RuO₂ [P4₂/mnm], V_Ru–F complex | RPBE on rescaled r2SCAN geometries (remark: not checked against measurements; run without spin, though r2SCAN would give the crystal moments) | log10 of the vacancy concentration per host atom required to trap 50% of the F at 100 °C: -26.6 | log10 of the vacancy concentration per host atom required to trap 50% of the F at 400 °C: -14.6 | log10 of the vacancy concentration per host atom required to trap 50% of the F at 800 °C: -9.1
OH adsorbate on Rh(100) | rev-vdW-DF2 | total net Bader charge summed over the adsorbate atoms: -0.42 e | ΔΦ (after minus before adsorption) at one adsorbate per 1.16 nm²: -0.10 eV | wavenumber of the stiffest harmonic adsorbate mode: 3579 1/cm
Ga-Zn-O in the amorphous phase (Ga:Zn at. ratio 1:5), O atom (bonded to 4 Zn; 3.28 Å from the defect) at interstitial H (charge -1; as H on metal; nearest metals Zn at 1.7 Å, Ga at 1.8 Å, Zn at 2.2 Å, Zn at 3.0 Å and Zn at 3.1 Å) | HSE06 on r2SCAN geometries (remark: such values missed their lab check; a learned potential made the glass; usually not the lowest form at this charge; the sign means little, as η is near 1) | ¹⁷O NMR quadrupolar coupling parameter C_Q: 2.11 MHz
interfacial Ge dangling bond (Si₂Ge back-bonds) at SiO₂ on unstrained Si₀.₅Ge₀.₅(001), 0.5 Å into the Si0.5Ge0.5 from interface 2, total charge 0, reaction: Ge• + H2O → Ge-OH + H | HISS (remark: one path at one site in one model; the released atom ends up bonded, not free; not checked against measurements) | forward activation energy: 1.41 eV | activation energy of the reverse reaction: 1.08 eV | reaction energy, ΔE: 0.33 eV
amorphous Ga-Zn oxide (Ga:Zn = 1:1), O atom (bonded to 2 Ga and 1 Zn; 2.79 Å from the defect) at an O vacancy (charge 0; the missing O was bonded to 1 Ga and 2 Zn; nearest metals Ga at 1.4 Å, Zn at 1.5 Å, Zn at 1.8 Å, Ga at 3.3 Å and Ga at 3.4 Å) | HSE06 on r2SCAN geometries (remark: such values missed their lab check; a learned potential made the glass) | ¹⁷O NMR quadrupolar coupling parameter C_Q: 3.17 MHz
hafnon (HfSiO₄), Ag atom occupying a Hf lattice site | DD-RSH-CAM | Ag–O nearest-neighbour bond length for charge -3: 2.29 angstrom | off-center distance of the Ag dopant, charge state -3: 0.00 angstrom
monoclinic HfO2 [P21/c], Ti on Hf's site next to interstitial H, net spin 1 μB at charge -2 and 2 μB at charge -3 | HISS (remark: the pair isn't bound at some charges; the host also self-traps holes; such values missed their lab check) | classical (Franck-Condon) emission energy for radiative hole capture at charge -3: 4.95 eV
Ga-Zn-O in the amorphous phase (Ga:Zn at. ratio 5:1), Ga atom (bonded to 4 O; 3.95 Å from the defect) at interstitial H (charge -1; as a hydroxyl; nearest metals Ga at 2.2 Å, Zn at 2.5 Å, Ga at 2.5 Å, Ga at 2.7 Å and Ga at 3.1 Å) | r2SCAN meta-GGA (remark: such values missed their lab check; a learned potential made the glass; metals trap two of the electrons; includes a lasting rearrangement of the glass) | NQCC C_Q for Ga-71: -20.7 MHz | EFG asymmetry parameter η: 0.83
alpha-Al₂O₃ [R3̄c], interstitial Mo, charge +1, spin 1/2, about Ci symmetry, nucleus: O with 4 Al at 1.88 to 2.14 Å and 1 Mo at 2.12 Å, 2.12 Å from the atom with the most spin, mean of 2 alike | r2SCAN on HSE06 geometries (remark: in a test radical the isotropic part was over 25% off the all-electron value) | ¹⁷O Fermi contact term: -1.48 MHz | axial component of the ¹⁷O hyperfine tensor, (A∥ − A_iso)/2: -3.91 MHz
1T-HfS₂, Mn atom occupying a Hf lattice site | HSE06 hybrid DFT (remark: may be too deep; this method missed its lab check on levels) | emission FWHM at room temperature for electron capture in charge state 0: 0.43 eV
ferroelectric LiNbO3 [R3c], interstitial Fe | r2SCAN meta-GGA | Fe–O nearest-neighbour bond length for charge +6: 1.84 angstrom | Fe–O nearest-neighbour bond length for charge -2: 2.03 angstrom
inward diffusion of H at the Ru(10-10) surface, the most weakly bound atom of an adsorbed layer of 10.1 H atoms/nm² (7 per cell), with the others left on the surface, from its most stable site on the surface to that up to 2.15 Å deep, no tunneling | r2SCAN+rVV10 + harmonic transition-state theory on rescaled rev-vdW-DF2 geometries and vibrations (remark: not checked against measurements) | log₁₀ rate constant (s⁻¹) at 200 °C: 1.2 | log₁₀ rate constant (s⁻¹) at 300 °C: 3.2 | log₁₀ rate constant (s⁻¹) at 400 °C: 4.7